- trigonal CaMg2N2 in P-3m1, no. 164, V_Mg: r²SCAN with HSE06 band edges unpaired electrons (charge -1) 1, unpaired electrons (charge -2) 0.00
- 4M-YSeF, Cl_Se, 2e site (0.16, 0.25, 0.99): r²SCAN with HSE06 band edges (remark: further charges may be stable) unpaired electrons (charge +1) 0.00, unpaired electrons (charge 0) 1